{"formula": "Rb2GeS3", "sg": "C2/m", "case": "Ge vacancy", "xc": "hybrid DFT (HSE06)", "(2+/+) thermodynamic transition level above the valence band edge [eV]": 0.60}
{"formula": "tetragonal TiV2Pd9", "sg": "P4/mmm, No. 123", "xc": "r2SCAN + SOC", "MCA constant [MJ/m³]": -0.057, "magnetocrystalline energy [meV per magnetic atom]": -0.031}
{"formula": "trigonal manganese phosphorus trisulfide", "sg": "P-31m, No. 162", "xc": "r2SCAN + SOC", "Mn orbital moment for magnetization along the c axis [μ_B]": 0.004, "Mn orbital moment for magnetization along [1 −1 0] [μ_B]": 0.006}
{"formula": "AlxGa1−xN (x = 0.375)/InxAl1−xN (x = 0.25) heterojunction (substrate: GaN(0001))", "xc": "HSE06 + SOC", "remark": "the electron barrier from the first layer into the second missed its lab check", "CBO (In0.25Al0.75N relative to Al0.375Ga0.625N) [eV]": -0.376}
{"formula": "orthorhombic Ba2BiMnS5", "sg": "Cmc2_1, No. 36", "xc": "r2SCAN+rVV10", "√⟨u_a²⟩ of Ba at 298 K [Å]": 0.090, "r.m.s. amplitude of vibration of barium parallel to the b axis at 298 K [Å]": 0.117, "r.m.s. amplitude of thermal vibration of Ba along the c-axis at T = 298 K [Å]": 0.110, "√⟨u_a²⟩ of Bi at 298 K [Å]": 0.110, "r.m.s. amplitude of vibration of bismuth parallel to the b axis at 298 K [Å]": 0.106, "r.m.s. amplitude of thermal vibration of Bi along the c-axis at T = 298 K [Å]": 0.113}
{"formula": "Ba8IrAgAu2", "sg": "P2/m", "case": "193Ir Mössbauer spectrum", "xc": "DFT (r2SCAN)", "nuclear quadrupole splitting of Ir [mm/s]": 0.25, "main component V_zz of the EFG tensor at Ir [×10²¹ V/m²]": 1.59, "η_Q(Ir)": 0.51}
{"formula": "Sr2Ir2Zn3", "sg": "C2/m", "case": "193Ir Mössbauer spectrum", "xc": "DFT (r2SCAN)", "nuclear quadrupole splitting of Ir [mm/s]": 4.06, "main component V_zz of the EFG tensor at Ir [×10²¹ V/m²]": 25.1, "η_Q(Ir)": 0.56}
{"formula": "monoclinic cobalt hydroxychloride", "sg": "C2/m, No. 12", "case": "T = 300 K", "xc": "r2SCAN+U", "100 × τ_4ph⁻¹/τ_total⁻¹ for heat-carrying modes": 9, "coherences' conductivity κ_C as a percentage of total lattice thermal conductivity": 6}
{"formula": "triclinic ordered Ba0.5Ca0.5O2", "sg": "P-1, No. 2", "case": "holes in the valence band", "xc": "HSE06 + SOC", "Seebeck coefficient at 600 K and a carrier concentration of 1e+18 cm⁻³ [μV/K]": 832, "Seebeck coefficient at 600 K and a carrier concentration of 1e+19 cm⁻³ [μV/K]": 633, "Seebeck coefficient at 600 K and a carrier concentration of 1e+20 cm⁻³ [μV/K]": 435, "Seebeck coefficient at 600 K and a carrier concentration of 1e+21 cm⁻³ [μV/K]": 243}
{"formula": "tetragonal lanthanum copper oxytelluride", "sg": "P4/nmm, No. 129", "case": "at the r2SCAN geometry", "experiment": "band gap = 2.3 eV (ZrCuSiAs type)", "xc": "HLE17", "calculated smallest valence-to-conduction band separation at the same k-point [eV]": 1.14}
{"formula": "Fe5GeB2", "sg": "I4/mcm", "xc": "r2SCAN + SOC", "B orbital moment for magnetization along the c axis [μ_B]": -0.003, "B orbital moment for magnetization along the a axis [μ_B]": -0.003}
{"formula": "cubic Au2TiAl", "sg": "Fm-3m, No. 225", "case": "neutral Al vacancy (V_Al), under aluminum-rich conditions", "xc": "DFT (r2SCAN)", "formation energy without structural relaxation [eV]": 1.52}
{"formula": "rhombohedral AgAu3S2", "sg": "R-3m, No. 166", "xc": "r2SCAN+rVV10", "main component V_zz of the EFG tensor at Au [×10²¹ V/m²]": -47.3, "η_Q(Au)": 0.04, "abs(C_Q) for Au [MHz]": 626, "highest-frequency Au NQR line [MHz]": 313}
{"formula": "monoclinic NiV2S4", "sg": "C2/m, No. 12", "case": "neutral vanadium vacancy (Vac_V), under vanadium-rich conditions", "xc": "DFT (r2SCAN)", "remark": "ends as Ni on V's site, 4.4 Å from a vacancy of Ni", "defect formation energy [eV]": 3.13}
{"formula": "La5AuS4", "sg": "C2/m", "case": "197Au Mössbauer spectrum", "xc": "r2SCAN+rVV10", "nuclear quadrupole splitting of Au [mm/s]": 1.04, "main component V_zz of the EFG tensor at Au [×10²¹ V/m²]": 9.22, "η_Q(Au)": 0.65}
{"formula": "orthorhombic Ti6Mn5Pt", "sg": "Immm, No. 71", "xc": "DFT (r2SCAN)", "hull distance [meV atom⁻¹]": 11}
{"formula": "orthorhombic Sr2AuNpS5", "sg": "Cmc2_1, No. 36", "case": "Mössbauer signal from 197Au nuclei", "xc": "DFT (r2SCAN)", "nuclear quadrupole splitting of Au [mm/s]": -2.58, "main component V_zz of the EFG tensor at Au [×10²¹ V/m²]": -22.5, "η_Q(Au)": 0.73}
{"formula": "orthorhombic CaAl2SiN4", "sg": "Pmn2_1, No. 31", "xc": "DFT (r2SCAN)", "remark": "signs depend on the cell's orientation", "electronic part of the linear electro-optic coefficient r23 [pm/V]": -0.11, "electronic part of the linear electro-optic coefficient r42 [pm/V]": -0.11, "electronic part of the linear electro-optic coefficient r33 [pm/V]": 0.15}
{"formula": "orthorhombic Y3Co3Al", "sg": "Cmcm, No. 63", "xc": "r2SCAN + SOC", "μ_orb of Al (spins ∥ b) [μ_B]": -0.003, "Al orbital moment for magnetization along the a axis [μ_B]": 0.000}
{"formula": "amorphous As8Se56Te36", "xc": "DFT (r2SCAN)", "zero-frequency dielectric constant": 15.807}
{"formula": "trigonal cesium hexachlorocerate(IV)", "sg": "P-3m1, No. 164", "xc": "r2SCAN + SOC", "remark": "The undoped crystal's own electrons and holes change the coefficient by 10 μV/K or more up to 10¹⁹ per cm³ at 900 K, and the second set's often at heavier doping and lower temperature too. Those values, of which some even have their sign reversed, hang on the gap, and on giving electrons and holes the same relaxation time. r2SCAN usually makes a gap too narrow. HSE06 gives these bands a gap of 3.09 eV; The electrons are so heavy that they may hop rather than move in bands, which the calculation assumes", "undoped Seebeck coefficient at 900 K in the density-of-states scattering model [μV/K]": 1093}
{"formula": "tetragonal Sc4FeIr3", "sg": "I4/mmm, No. 139", "xc": "r2SCAN + SOC", "magnetocrystalline energy [meV per magnetic atom]": 1.1}
{"formula": "triclinic Pd8Au2S", "sg": "P-1, No. 2", "case": "Mössbauer signal from 197Au nuclei", "xc": "DFT (r2SCAN)", "nuclear quadrupole splitting of Au [mm/s]": 0.26, "main component V_zz of the EFG tensor at Au [×10²¹ V/m²]": 2.31, "η_Q(Au)": 0.51}
{"formula": "orthorhombic Sr3Pt2Sn3", "sg": "Cmcm, No. 63", "xc": "DFT (r2SCAN)", "main component V_zz of the EFG tensor at Pt [×10²¹ V/m²]": 13.7, "η_Q(Pt)": 0.15}